DFT results

| compound | method | remark | energy of the surface-bond-breaking configuration relative to the lowest-energy intact configuration [eV] |
|---|---|---|---|
| a 5-atom Ta cluster on bare β-Si3N4(0001) | r2SCAN+rVV10 | the surface is metastable, as it has a lower form; this method missed its lab check; reactions weren't searched for, so a lower one may exist | -0.56 |
| Mo_5 cluster on monolayer MoTe2 | r2SCAN+rVV10 | this method missed its lab check; reactions weren't searched for, so a lower one may exist | -9.43 |
| cluster of 5 nickel atoms on adsorbate-free CoSi2(111) whose surface is a Si-Co-Si trilayer | r2SCAN+rVV10 | this method missed its lab check; reactions weren't searched for, so a lower one may exist | -0.22 |
| a 3-atom Fe cluster on TiN(111), with a full layer of F in the places of the next N | r2SCAN+rVV10 | an idealized termination; this method missed its lab check; reactions weren't searched for, so a lower one may exist | -2.45 |